According to r²SCAN, half-Heusler CoHfAs has an enthalpy of formation of -0.82 eV/atom.
According to r2SCAN+rVV10 shifted to the HSE06 gap, In3ThCl7 [Cm] has a 589 nm index of refraction with vibration direction nearly normal to (001) of 2.08, a 589 nm refractive index along an indicatrix axis inclined at 4° to a of 2.10 and a b-axis refractive index at 589 nm of 2.24.
At the r²SCAN level, Ir3Ni3Mn2 [Pmmm, no. 47] shows an interband ε2 at 3 eV of 22 and an interband ε2 at 5 eV of 5.9.
According to r²SCAN, Pt2B [P2_1/c, no. 14] has an electric field gradient Vzz at B of 0.34 ×10²¹ V/m², a quadrupole asymmetry parameter for boron of 0.49, a magnitude of the B quadrupole coupling constant of 0.335 MHz and a maximum boron nuclear quadrupole resonance (NQR) frequency of 0.174 MHz.
At the r2SCAN+rVV10 level, Y6CaSe8 [Fm-3m, no. 225] shows an optical dielectric constant (real part, 633 nm) of 0.03 and an imaginary part of the dielectric function at 633 nm of 1.4.
At the r2SCAN+rVV10 level, Sn4SrTe5 [Immm, no. 71] shows an average Sr Bader charge of 1.45 e, an average Sn Bader charge of 0.71 e and an average Te Bader charge of -0.86 e.
At the r2SCAN+U+rVV10 level, Mn2NaK3Cl9 [P-3m1, no. 164] shows a calculated band gap of 0.00 eV.
At the r²SCAN level, Mn2C [Pnnm, no. 58] shows a reflectance (λ = 450 nm) of 47 %, a reflectance (λ = 550 nm) of 47 %, a reflectance (λ = 633 nm) of 49 % and a reflectance (λ = 650 nm) of 49 %.
At the r²SCAN level, AgCu7 [Fmmm, no. 69] shows a Fermi-level DOS projected onto Cu 3d orbitals (per eV per Cu atom) of 0.096 and a Fermi-level DOS projected onto Ag 4d orbitals (per eV per Ag atom) of 0.055.
According to r²SCAN, TaPt8Ga2 [C2/m] has a reflectance (λ = 450 nm) of 57 %, a reflectance (λ = 550 nm) of 55 %, a reflectance (λ = 633 nm) of 55 % and a reflectance (λ = 650 nm) of 55 %.
According to r2SCAN+rVV10, DyHIBr [R3m, no. 160] has a me* (∥ ab) of 1.3 m_e and an electron m* (∥ c) of 0.61 m_e.
According to r²SCAN, Rh3Mo2V [Cmmm, no. 65] has an electric field gradient Vzz at V of 1.21 ×10²¹ V/m², a quadrupole asymmetry parameter for vanadium of 0.04, a magnitude of the V quadrupole coupling constant of 1.52 MHz and a maximum vanadium nuclear quadrupole resonance (NQR) frequency of 0.326 MHz.